With a mean-field microkinetic model on rev-vdW-DF2 (worse than guessing on published processes), we obtain for thermal ALD of Ru on Ru(10-11) from Ru(trimethylenemethane)(CO)3, followed by O3 (doses: 10 Pa for 2 s then 100 Pa for 10 s, with 5 s purges, tmm: trimethylenemethane) (remark: this model missed its lab check; the model has no sink for the precursor's carbon, so any that stays limits growth; saturation is unsure, as dense layers rebuild the surface; self-limited growth) a net Ru loading per cycle at T = 100 °C of 3.1 atoms/nm², a net Ru loading per cycle at T = 200 °C of 3.7 atoms/nm², a net Ru loading per cycle at T = 300 °C of 4.6 atoms/nm² and a net Ru loading per cycle at T = 400 °C of 5.8 atoms/nm².
With rev-vdW-DF2, we obtain for the band of the twist of CH2 bonded to two C (mixed with the twist of CH2 bonded to C and Si; one mode per cell) at the reacting site after the step N-H* + Si(nPr)(OMe)3 → N-Si(nPr)(OMe)2* + MeOH on β-Si3N4(0001) with 6.0 NH2 and 6.0 NH per nm² (1.5 nm² cell) (remark: not checked against measurements; the product may have lower forms) an IR intensity per cell with the field normal to the surface of 0.1 km/mol.
Calculations on the fourth transition state in the aqueous cleavage of the Ge-O bond of GeF3-OSi(OH)3 (a cluster model of a silicate of Ge) by HF2⁻ (3 further explicit waters, etchant at 1 mol/L, associative path; at this point: Ge-O breaks) with ωB97M-V/SMD//B3LYP-D4 yield a Wiberg bond order between the central Ge and the leaving O of 0.04, an IAO partial charge of the central Ge of 1.91 e and a leaving O atom charge (IAO) of -0.93 e.
With ωB97M-V//ωB97X-D3(BJ), we obtain for the product complex of the gas-phase ligand metathesis ZrCl4 + Al(N(CH3)2)3 → Zr(N(CH3)2)Cl3 + Al(N(CH3)2)2Cl (singlet) (remark: not checked against measurements) an enthalpy relative to the separated reactants at 298 K of -197.5 kJ/mol.
With harmonic transition-state theory on r2SCAN+rVV10//rev-vdW-DF2, we obtain for the surface reaction CHC(O)CC(O)O(ads) + O(ads) → CC(O)CC(O)O(ads) + OH(ads) on Ir(100) (remark: the same calculation in rev-vdW-DF2 missed its lab check on barriers; a lower minimum lies just before the saddle) a log10 of the forward rate constant in site⁻¹ s⁻¹ at 200 °C and unit coverages of 6.4, a log10 of the forward rate constant in site⁻¹ s⁻¹ at 300 °C and unit coverages of 7.5 and a log10 of the forward rate constant in site⁻¹ s⁻¹ at 400 °C and unit coverages of 8.4.
With a mean-field microkinetic model on rev-vdW-DF2 (worse than guessing on published processes), we obtain for thermal ALD of CuAl2 on Al/Cu-terminated θ-CuAl2(101) from Cu(hfac)(vtms), then AlH(CH3)2 (doses: 10 Pa for 2 s then 100 Pa for 10 s, with 5 s purges, hfac: hexafluoroacetylacetonate, vtms: vinyltrimethylsilane, SiC5H12) (remark: this model missed its lab check; the precursor already loosens a ligand as it lands; the model has no sink for the precursor's carbon, so any that stays limits growth; saturation is unsure, as dense layers rebuild the surface; no growth of CuAl2, with solid AlF3 favoured; that may be false, as this functional puts deposition too far uphill; the co-reactant alone keeps depositing its own metal) a net Al loading per cycle at T = 100 °C of 0.00 atoms/nm² and a net Cu loading per cycle at T = 100 °C of 0.00 atoms/nm².
Calculations on the band of the C-C stretch of CH3 bonded to C (mixed with the torsion of OH bonded to Si; the lower in wavenumber of 2 such; one mode per cell) at the reacting site after the step O-HfCl3* + tBuOH → O-HfCl2(OtBu)* + HCl (earlier: HfCl4 binds at O-H and loses Cl as HCl) on α-cristobalite SiO2(101) with 4.9 single silanols per nm² (1.6 nm² cell) with PBEsol (remark: not checked against measurements; the product may have lower forms) yield an IR intensity per cell with the field normal to the surface of 2.6 km/mol.
Calculations on the reaction Mn* + 2 Cl* + NH3(g) → Mn vacancy + MnCl(NH2)(g) + HCl(g) at a top Mn atom (originally bonded to 5 Cl) on (10-14) MnCl2 (1.58 nm² cell) with rev-vdW-DF2//r2SCAN+rVV10 (remark: r2SCAN+rVV10 missed its lab check on which materials etch) yield an overall reaction energy per removed atom of 3.52 eV.
Calculations on the SiH3 adsorbate on Rh(211) precovered with acetylacetonate (acac) at an areal density of 1.7 nm⁻² (1.78 nm² cell, acac: acetylacetonate) with r2SCAN+rVV10//rev-vdW-DF2 (remark: the same calculation in rev-vdW-DF2 missed its lab check on clean surfaces; an adsorbed state may be short-lived; the slab's lower magnetic state isn't used) yield an E_f (vs. SiH4(g), H2(g)) of -2.86 eV.
Calculations on an O atom (in C2H6InO; bonded to C and In; accepting an H bond from O) of the adsorbed product of the step O-InMe2* + H2O2 → O-InMe(OMe)* + H2O (earlier: InMe3 binds at O-H and loses Me as CH4) on In2O3(111) (bixbyite, hydroxylated, bridging OH: 3.4 nm⁻²) (coverage 0.56 per nm²) with HSE06 ΔSCF on r2SCAN+rVV10 geometries (remark: its lab check passed, but had no case like this; the product may have lower forms) yield a BE(O 1s) relative to E_vac of the surface prior to adsorption (single-line experimental calibration) of 535.32 eV and an EB(O 1s) − EB(substrate O 1s) of 1.49 eV.
With LAK on r2SCAN geometries, we obtain for an In atom (bonded to 6 O; to 5 O without the defect; 2.85 Å from the defect) at interstitial H (charge +1; as a hydroxyl; nearest metals Zn at 2.3 Å, Zn at 2.5 Å, In at 2.6 Å, In at 2.8 Å and In at 2.8 Å) in amorphous multicomponent oxide with In, Ga and Zn cations in a mole ratio of 3:1:1 (remark: such values missed their lab check, which had only other elements; a learned potential made the glass; includes a lasting rearrangement of the glass) a C_Q(¹¹⁵In) of 233 MHz.
With r2SCAN ΔSCF on r2SCAN+rVV10 geometries, we obtain for a surface N atom (bonded to 2 Ta, and to Si of the adsorbate; 0.9 Å above the adsorbate-free surface's top heavy atom) beside reacted SiH3 (split into SiH (on N and Ta) and 2 × H (on Ta)) on clean, distorted cubic TaN(100) surface (coverage 0.65 per nm²) (remark: its lab check passed, but had no case like this; the thin slab distorts; the surface is metastable, as it has a lower form; the slab is probably too thin, so it may be 0.4 eV off; other products may be lower) a binding energy of the N 1s photoemission line (zero at the Fermi level, calibrated using one measured line) of 396.49 eV, an EB(N 1s) − EB(substrate N 1s) of -1.93 eV, a N 1s BE shift from the substrate line (initial-state part only) of -2.12 eV and a final-state contribution to the N 1s core-level shift relative to the substrate peak of 0.19 eV.
With LAK on r2SCAN geometries, we obtain for an O atom (bonded to 4 In at 2.11 to 2.35 Å) in amorphous In-Ga mixed oxide with a molar In-to-Ga ratio of 1:1 (defect-free, quenched sample 7) (remark: such values missed their lab check; a learned potential made the glass) a ¹⁷O quadrupolar coupling constant C_Q of 1.41 MHz.
Calculations on an O vacancy with 2 N in place of 2 O beside it near the interface of amorphous SiO2 on amorphous InGaZnO4 (1.3 Å into the amorphous InGaZnO4 from interface 1) with HISS (remark: one site in one model; shallow levels aren't counted; the defect moves or rebonds away from this site; includes a wider rearrangement of the stack; a more oxidized form may be more stable) yield an equilibrium charge state for EF = E_VBM of a-InGaZnO4 of 6 e.
With r2SCAN ΔSCF on r2SCAN+rVV10 geometries, we obtain for a surface Zr atom (bonded to 5 O, and to O of the adsorbate; 1.2 Å below the adsorbate-free surface's top heavy atom; one of 2 alike) beside reacted MoO2Cl2 (split into ClMoO2 (on O and Zr) and Cl (on Zr)) on bare monoclinic ZrO2(001) (coverage 0.93 per nm²) (remark: its lab check passed, but had no case like this; the surface is metastable, as it has a lower form; its calibration, in a metal, may not carry over; other products may be lower; less sure for a transition metal in a compound) a BE(Zr 3d5/2) relative to E_vac of the surface prior to adsorption (single-line experimental calibration) of 187.27 eV.
With ωB97X-D3(BJ), we obtain for the reactant complex of the gas-phase protolysis Ir(acac)(cod) + (CH3)3CNH2 → Ir((CH3)3CNH)(cod) + Hacac (singlet; Hacac: acetylacetone (enol), acac: acetylacetonate, cod: 1,5-cyclooctadiene) a H-O bond distance (bond that forms during the reaction) of 2.50 Å and a Mayer bond order (MBO) of the H–O bond created during the reaction of 0.00.
Calculations on Ni(iPr-amd)2* -> Ni(CH3CH(CH3)NC(CH3)NC(CH3)CH3)(iPr-amd)* + H* on NiAl(110) (Al/Ni termination) precovered with 3.0 C2H5 per nm² (1.64 nm² cell, iPr-amd: N,N'-diisopropylacetamidinate) with r2SCAN+rVV10//rev-vdW-DF2 (remark: the same calculation in rev-vdW-DF2 missed its lab check on clean surfaces' barriers; the clean surface was searched harder than the layer; it binds differently on the clean surface) yield a difference in gas-referenced transition-state energy between the covered and clean surfaces (covered − clean) of 0.88 eV.
With HSE06 ΔSCF on r2SCAN+rVV10 geometries, we obtain for a C atom (in C8H25HfN4; bonded to 3 H and N; C-N 1.48 Å; one of 4 alike) of reacted Hf(NMe2)4 (turned into C8H26HfN4O (with H2O from the slab, on Ge and O)) on OH/H-terminated Ge(100)-(2×1) (one of each per dimer, all OH on the same side of the dimer row) (coverage 0.78 per nm²) (remark: its lab check passed, but had no case like this; other products may be lower) a BE(C 1s) relative to E_vac of the surface prior to adsorption (single-line experimental calibration) of 289.94 eV.
Calculations on an ordered monolayer of the sulfonic acid C6H6O3S (R-SO3H → RSO3* + ½ H2, R = phenyl) on (111) face of bare platinum (4.28 molecules per nm², 2 per cell) with r2SCAN+rVV10 on rev-vdW-DF2 geometries (remark: this kind of calculation missed its lab check; such changes were mostly too negative; includes a rearrangement of the surface) yield a work function difference (coated minus uncoated) of -2.83 eV.
Calculations on interstitial C atom in the vicinity of the a-HfO2/a-InGaZn4O7 interface (4.5 Å into the amorphous InGaZn4O7 from interface 2, bonded to 3 O at charge +4, bonded to 1 Ga + 2 O at charge +2) with HSE06 (remark: one site in one model; a metastable level; the glass itself may hold the carrier; includes a wider rearrangement of the stack; the defect moves or rebonds away from this site; not converged with the cell's size; this method missed its lab check) yield a (+3/+2) charge transition level above the VBM of amorphous InGaZn4O7 of 1.94 eV, a separation between the amorphous InGaZn4O7 conduction-band edge and the +3/+2 trap level, EC − Et of 0.53 eV, a (+3/+2) charge transition level above the VBM of amorphous HfO2 of 1.97 eV and a separation between the amorphous HfO2 conduction-band edge and the +3/+2 trap level, EC − Et of 3.58 eV.
Calculations on a single layer of SnS-type SnSiSeTe with Si and Te in the upper sublayer and Sn and Se in the lower sublayer (in a form with the polar displacement turned along the zigzag axis, on the polar form's lattice) with PBEsol (remark: not checked against measurements; the gap closes, so it's sensitive to the k-mesh) yield a total-energy difference E − E(polar) of 8.97 meV per 4-atom cell.
Calculations on CH3NC(CH3)NCH* → CH2NC(CH3)NCH* + H* on Al/Ru-terminated RuAl(110) with RPBE//rev-vdW-DF2 (remark: not checked against measurements) yield a ΔrE for separately adsorbed species of 0.26 eV.
With rev-vdW-DF2, we obtain for atomic B on the Si-terminated PtSi(011) surface (axes b < a < c, 1.3 B atoms/nm², most stable site) (remark: this method missed its lab check on pure metals; metastable, as a structure with a displaced host atom lies lower) a reaction energy ΔE of BH3(g) → B(ads) + 3/2 H2(g) (ΔE < 0 exothermic) of 0.39 eV.
Calculations on an In atom (bonded to 6 O; 2.81 Å from the defect) at interstitial H (charge +1; as a hydroxyl; nearest metals In at 2.8 Å, In at 2.9 Å, In at 2.9 Å, In at 3.0 Å and In at 3.0 Å) in amorphous multicomponent oxide with In, Ga and Zn cations in a mole ratio of 10:1:1 with LAK on r2SCAN geometries (remark: such values missed their lab check, which had only other elements; a learned potential made the glass; includes a lasting rearrangement of the glass) yield a C_Q(¹¹⁵In) of -307 MHz.